DFT results

Q: What does rVV10 give for Ru2Co2Ni [P2/m] (remark: doubtful: it includes the strain energy of another functional's geometry)?
A: The enthalpy of mixing ΔH_mix from the R-3m end members Ru2Co3 and Ru2Ni3 is -0.106 meV atom⁻¹.